First-principles data

Task: estimate the PBEsol result for Sc₂Te₂S in C2/c.
Answer: energy of formation -1.40 eV/atom